TaSiC2 [P3m1, No. 156], -1% biaxial strain parallel to (0001) by PBEsol => V/N 12.0 Å³/atom
CsCoO2 [Cmce] by r²SCAN => magnetization M 0.00 μB per atom